Simulation summary

scission of a ring bond in cyclo[CCHCHCHCH]*, yielding CHCHCHCHC*, on W(110); harmonic transition-state theory on RPBE//rev-vdW-DF2; decadic logarithm of the forward rate coefficient in s⁻¹ at 200 °C 9.2; decadic logarithm of the forward rate coefficient in s⁻¹ at 300 °C 9.9; decadic logarithm of the forward rate coefficient in s⁻¹ at 400 °C 10.4; log10(k_rev/s⁻¹) at 300 °C 0.5
the reaction HCOOH* → CHOH* + O* on Mo(110); harmonic transition-state theory on RPBE//rev-vdW-DF2; decadic logarithm of the forward rate coefficient in s⁻¹ at 200 °C 9.2; decadic logarithm of the forward rate coefficient in s⁻¹ at 300 °C 9.9; decadic logarithm of the forward rate coefficient in s⁻¹ at 400 °C 10.3; base-10 logarithm of the per-site reverse rate constant in s⁻¹ at 300 °C and unit coverages -0.8; log₁₀ of the surface reaction probability per collision from the gas phase at 300 °C -2.3
reaction tmm* → CH2C(CH)CH2* + H* on Ru(10-15), tmm: trimethylenemethane; harmonic transition-state theory on r2SCAN+rVV10//rev-vdW-DF2 (remark: the same calculation in rev-vdW-DF2 missed its lab check on barriers); decadic logarithm of the forward rate coefficient in s⁻¹ at 200 °C 8.4; decadic logarithm of the forward rate coefficient in s⁻¹ at 300 °C 9.3; decadic logarithm of the forward rate coefficient in s⁻¹ at 400 °C 9.9; base-10 logarithm of the per-site reverse rate constant in s⁻¹ at 300 °C and unit coverages 3.7
the reaction Co(PF3)3* → Co(PF3)2* + PF3* on Si-terminated CoSi2(111); harmonic transition-state theory on RPBE//rev-vdW-DF2 (remark: no saddle, as the path falls straight to the products); decadic logarithm of the forward rate coefficient in s⁻¹ at 200 °C 7.1; decadic logarithm of the forward rate coefficient in s⁻¹ at 300 °C 8.0; decadic logarithm of the forward rate coefficient in s⁻¹ at 400 °C 8.7; base-10 logarithm of the per-site reverse rate constant in s⁻¹ at 300 °C and unit coverages -1.1
the reaction CH2CHCHO* → CH2CHCO* + H* on Rh(111); harmonic transition-state theory on optB88-vdW//rev-vdW-DF2 (remark: the same calculation in rev-vdW-DF2 missed its lab check on barriers); decadic logarithm of the forward rate coefficient in s⁻¹ at 200 °C 10.4; decadic logarithm of the forward rate coefficient in s⁻¹ at 300 °C 10.9; decadic logarithm of the forward rate coefficient in s⁻¹ at 400 °C 11.3; base-10 logarithm of the per-site reverse rate constant in s⁻¹ at 300 °C and unit coverages 8.1; log₁₀ of the surface reaction probability per collision from the gas phase at 300 °C 0.0
reaction Si(CH3)(OC(CF3)(CHC(CF3)(O)))* → hfac* + SiCH3* on Ir(111), hfac: hexafluoroacetylacetonate; harmonic transition-state theory on r2SCAN+rVV10//rev-vdW-DF2 (remark: the same calculation in rev-vdW-DF2 missed its lab check on barriers); decadic logarithm of the forward rate coefficient in s⁻¹ at 200 °C 6.1; decadic logarithm of the forward rate coefficient in s⁻¹ at 300 °C 7.4; decadic logarithm of the forward rate coefficient in s⁻¹ at 400 °C 8.4; base-10 logarithm of the per-site reverse rate constant in s⁻¹ at 300 °C and unit coverages 8.8
elementary step *SiIOC(CH3)(CHC(CH3)(O)) → *SiOC(CH3)(CHC(CH3)(O)) + *I on the Si termination of IrSi(011) (cell axes b < a < c); harmonic transition-state theory on RPBE//rev-vdW-DF2; decadic logarithm of the forward rate coefficient in s⁻¹ at 200 °C 4.4; decadic logarithm of the forward rate coefficient in s⁻¹ at 300 °C 5.8; decadic logarithm of the forward rate coefficient in s⁻¹ at 400 °C 6.8; base-10 logarithm of the per-site reverse rate constant in s⁻¹ at 300 °C and unit coverages 7.7
dissociation of adsorbed W(C6H6) into adsorbed W and adsorbed C6H6 on the Si-terminated (112) surface of tetragonal WSi2; harmonic transition-state theory on rev-vdW-DF2 (remark: this method missed its lab check on barriers; only an estimate, as no saddle converged); decadic logarithm of the forward rate coefficient in s⁻¹ at 200 °C -10.6; decadic logarithm of the forward rate coefficient in s⁻¹ at 300 °C -6.2; decadic logarithm of the forward rate coefficient in s⁻¹ at 400 °C -3.1; base-10 logarithm of the per-site reverse rate constant in s⁻¹ at 300 °C and unit coverages 9.5
the reaction IrI3* → IrI2* + I* on Al/Ir-terminated IrAl(110); harmonic transition-state theory on rev-vdW-DF2 (remark: this method missed its lab check on barriers); decadic logarithm of the forward rate coefficient in s⁻¹ at 200 °C 11.6; decadic logarithm of the forward rate coefficient in s⁻¹ at 300 °C 11.7; decadic logarithm of the forward rate coefficient in s⁻¹ at 400 °C 11.8; base-10 logarithm of the per-site reverse rate constant in s⁻¹ at 300 °C and unit coverages 8.4
the reaction cyclo[C(CH2CH3)(SiI2)CHCHCHCH]* → cyclo[C(CH2CH3)(SiI)CHCHCHCH]* + I* on Ni-terminated δ-Ni2Si(100) (axes b < a < c); harmonic transition-state theory on RPBE//rev-vdW-DF2; decadic logarithm of the forward rate coefficient in s⁻¹ at 200 °C 10.1; decadic logarithm of the forward rate coefficient in s⁻¹ at 300 °C 10.4; decadic logarithm of the forward rate coefficient in s⁻¹ at 400 °C 10.7; base-10 logarithm of the per-site reverse rate constant in s⁻¹ at 300 °C and unit coverages 5.9
dissociation step Mo(NH2)(CO)2(ad) → Mo(CO)2(ad) + NH2(ad) on β-Mo2N(001) with mixed Mo/N termination; harmonic transition-state theory on RPBE//rev-vdW-DF2 (remark: the surface itself rearranges); decadic logarithm of the forward rate coefficient in s⁻¹ at 200 °C -5.3; decadic logarithm of the forward rate coefficient in s⁻¹ at 300 °C -2.1; decadic logarithm of the forward rate coefficient in s⁻¹ at 400 °C 0.1; base-10 logarithm of the per-site reverse rate constant in s⁻¹ at 300 °C and unit coverages 2.7
reaction Ni(tmeda)Cl* → NiCl* + tmeda* on Si-terminated NiSi2(111), tmeda: tetramethylethylenediamine; harmonic transition-state theory on rev-vdW-DF2 (remark: this method missed its lab check on barriers; the barrier may be far too high, as the path may not begin at the reactant's lowest pose); decadic logarithm of the forward rate coefficient in s⁻¹ at 200 °C 5.4; decadic logarithm of the forward rate coefficient in s⁻¹ at 300 °C 6.7; decadic logarithm of the forward rate coefficient in s⁻¹ at 400 °C 7.6; base-10 logarithm of the per-site reverse rate constant in s⁻¹ at 300 °C and unit coverages 5.3
reaction iPr-amd* + HI* → HiPr-amd* + I* on Cu(111), HiPr-amd: N,N'-diisopropylacetamidine, iPr-amd: N,N'-diisopropylacetamidinate; harmonic transition-state theory on r2SCAN+rVV10//rev-vdW-DF2 (remark: the same calculation in rev-vdW-DF2 missed its lab check on barriers; probably too high; no saddle, as the path falls straight to the products); log10(kf/s⁻¹) at 200 °C, per site at unit coverages 12.7; log10(kf/s⁻¹) at 300 °C, per site at unit coverages 12.7; log10(kf/s⁻¹) at 400 °C, per site at unit coverages 12.7; base-10 logarithm of the per-site reverse rate constant in s⁻¹ at 300 °C and unit coverages -1.8
dissociation of adsorbed O2 into 2 O adatoms on Si-terminated tetragonal MoSi2(112) at an initial O coverage of 12.1 nm⁻², A = 1.24 nm²; harmonic transition-state theory on rev-vdW-DF2 (remark: this method missed its lab check on clean surfaces' barriers; the surface itself rearranges; it may split as it lands; the layer has a lower arrangement that the search missed; the layer rearranges into a higher form than its reference, and a lower one may exist; may include a further rebuilding of the surface; the path may rise further; only an estimate, as no saddle converged); decadic logarithm of the forward rate coefficient in s⁻¹ at 200 °C 5.1; decadic logarithm of the forward rate coefficient in s⁻¹ at 300 °C 6.6; decadic logarithm of the forward rate coefficient in s⁻¹ at 400 °C 7.6
elementary step AlH(CH3)2Br* + TiBr3* → Al(CH3)2Br* + TiHBr3* on the Al-terminated (110) surface of γ-TiAl; harmonic transition-state theory on RPBE//rev-vdW-DF2 (remark: a bond is so stretched that an adsorbate may be little more than its pieces; may include the slab's own magnetism; close to its periodic image, so may depend on the cell's size; the barrier may be far too high, as the path may not begin at the reactant's lowest pose; only an estimate, as no saddle converged); log10(kf/s⁻¹) at 200 °C, per site at unit coverages 4.4; log10(kf/s⁻¹) at 300 °C, per site at unit coverages 5.8; log10(kf/s⁻¹) at 400 °C, per site at unit coverages 6.8
CH3CHCH* → CH3CCH* + H* on Co(0001); harmonic transition-state theory on RPBE//rev-vdW-DF2; decadic logarithm of the forward rate coefficient in s⁻¹ at 200 °C 10.1; decadic logarithm of the forward rate coefficient in s⁻¹ at 300 °C 10.5; decadic logarithm of the forward rate coefficient in s⁻¹ at 400 °C 10.8; base-10 logarithm of the per-site reverse rate constant in s⁻¹ at 300 °C and unit coverages 4.7
the reaction CH3N* → CH2N* + H* on N-terminated ε-TaN(10-11); harmonic transition-state theory on RPBE//rev-vdW-DF2; decadic logarithm of the forward rate coefficient in s⁻¹ at 200 °C 4.3; decadic logarithm of the forward rate coefficient in s⁻¹ at 300 °C 5.7; decadic logarithm of the forward rate coefficient in s⁻¹ at 400 °C 6.8; base-10 logarithm of the per-site reverse rate constant in s⁻¹ at 300 °C and unit coverages 4.5
decomposition of CNH* to CN* and H* on the Sc/Si-terminated (010) surface of ScSi indexed with c < a < b; harmonic transition-state theory on rev-vdW-DF2 (remark: this method missed its lab check on barriers); decadic logarithm of the forward rate coefficient in s⁻¹ at 200 °C 3.2; decadic logarithm of the forward rate coefficient in s⁻¹ at 300 °C 5.1; decadic logarithm of the forward rate coefficient in s⁻¹ at 400 °C 6.4
SiH2Cl* dissociation to SiHCl* + H* on the NiSi(111) surface exposing both Ni and Si; harmonic transition-state theory on RPBE//rev-vdW-DF2; decadic logarithm of the forward rate coefficient in s⁻¹ at 200 °C 7.7; decadic logarithm of the forward rate coefficient in s⁻¹ at 300 °C 8.6; decadic logarithm of the forward rate coefficient in s⁻¹ at 400 °C 9.2; base-10 logarithm of the per-site reverse rate constant in s⁻¹ at 300 °C and unit coverages 4.3
the reaction NbH3Cp2* → NbH3(cyclo[CCHCHCHCH])(Cp)* + H* on Si-terminated NbSi2(10-12); harmonic transition-state theory on r2SCAN+rVV10//rev-vdW-DF2 (remark: the same calculation in rev-vdW-DF2 missed its lab check on barriers; the barrier may be far too high, as the path may not begin at the reactant's lowest pose); decadic logarithm of the forward rate coefficient in s⁻¹ at 200 °C 9.6; decadic logarithm of the forward rate coefficient in s⁻¹ at 300 °C 10.2; decadic logarithm of the forward rate coefficient in s⁻¹ at 400 °C 10.5; base-10 logarithm of the per-site reverse rate constant in s⁻¹ at 300 °C and unit coverages 1.3; log₁₀ of the surface reaction probability per collision from the gas phase at 300 °C 0.0
C-H bond scission in adsorbed CH to give C* + H* on Al/Co-terminated CoAl(110); harmonic transition-state theory on RPBE//rev-vdW-DF2; decadic logarithm of the forward rate coefficient in s⁻¹ at 200 °C 1.8; decadic logarithm of the forward rate coefficient in s⁻¹ at 300 °C 3.8; decadic logarithm of the forward rate coefficient in s⁻¹ at 400 °C 5.2
the reaction AlH(CH3)2F* + RhF5* → Rh(CH3)F5* + AlH(CH3)F* on Al/Rh-terminated RhAl(110); harmonic transition-state theory on RPBE//rev-vdW-DF2 (remark: a pose with a barely broken bond is lower; only an estimate, as no saddle converged); log10(kf/s⁻¹) at 200 °C, per site at unit coverages -5.0; log10(kf/s⁻¹) at 300 °C, per site at unit coverages -2.1; log10(kf/s⁻¹) at 400 °C, per site at unit coverages -0.1
elementary step *TaBr → *Ta + *Br on the Al-terminated (110) surface of Al3Ta; harmonic transition-state theory on rev-vdW-DF2 (remark: this method missed its lab check on barriers); decadic logarithm of the forward rate coefficient in s⁻¹ at 200 °C 3.1; decadic logarithm of the forward rate coefficient in s⁻¹ at 300 °C 4.7; decadic logarithm of the forward rate coefficient in s⁻¹ at 400 °C 5.9; base-10 logarithm of the per-site reverse rate constant in s⁻¹ at 300 °C and unit coverages 10.7
Al(N(CH3)2)(CH3)* → Al(CH3)* + N(CH3)2* on the Al-terminated Al3Ti(110) surface; harmonic transition-state theory on rev-vdW-DF2 (remark: this method missed its lab check on barriers); decadic logarithm of the forward rate coefficient in s⁻¹ at 200 °C 5.1; decadic logarithm of the forward rate coefficient in s⁻¹ at 300 °C 6.5; decadic logarithm of the forward rate coefficient in s⁻¹ at 400 °C 7.5; base-10 logarithm of the per-site reverse rate constant in s⁻¹ at 300 °C and unit coverages 8.0